DFT results

| Crystal | Case | Method | Remark | +2/+1 trap level above the valence band edge of amorphous ZrO<sub>2</sub> [eV] |
|---|---|---|---|---|
| missing O atom near the interface of amorphous ZrO<sub>2</sub> with amorphous Al<sub>2</sub>O<sub>3</sub> | 1.9 Å into the amorphous Al2O3 from interface 1, at a site bonded to 3 Al | TASK | one site in one model; one charge is only metastable; includes a wider rearrangement of the stack; not converged with the cell's size; a lower structure may be missing; the same calculation in HSE06 missed its lab check | 4.74 |